DFT results

With PBEsol, we obtain for orthorhombic AgAuNa₂SeTe in Pmm2 an energy of mixing from Na2Ag2TeSe and Na2Au2TeSe in the P4mm structure of -7.409 meV/atom.